Crystal; Space group; Functional; Remark; Result
orthorhombic Sr3TaP3O; Pnma, No. 62; r²SCAN+rVV10 shifted to the HSE06 gap; -; "long-wavelength limit of the optical refractive index n_∞ 2.60; electronic dielectric constant 6.79; n(589 nm) 3.12; optical anisotropy Δn in the long-wavelength limit 0.365; Δn(589 nm) 0.672; lowest photon energy with direct absorption coefficient α_dir ≥ 1 μm⁻¹ 2.16 eV"
hexagonal Co3Pd; P-6m2, No. 187; DFT (r2SCAN); metallic, and in good metals electrons carry most of the heat; "Pugh ratio (K/G) 2.39; compressional wave velocity 5.72 km/s; v_t 2.97 km/s; average speed of sound 3.32 km/s; characteristic Debye temperature Θ 432 K; theoretical minimum κ_L 1.2 W/mK"
orthorhombic ZnSb2O3Cl2; Pnma, No. 62; r²SCAN+rVV10; -; "average Zn Bader charge 1.26 e; average Sb Bader charge 1.98 e; average O Bader charge -1.28 e; average Cl Bader charge -0.68 e"
Ca2Rh2GeSi; P4mm; DFT (r2SCAN); -; "unscreened Drude ħω_p 3.73 eV; smallest principal Drude plasma energy ħω_p 3.58 eV; lowest volume plasmon energy E_p 14.21 eV; opaque-surface solar absorptance α_sol 50 %; luminous transmittance of a 10 nm thick film 29 %; width of the hyperbolic region 0.00 eV"